According to r²SCAN, oxygen diffusion along the Σ5 (210)[001] symmetric tilt grain boundary in fcc rhodium (remark: this method missed its lab check) has a segregation energy from its most stable site in bulk Rh (negative if bound) of -1.49 eV.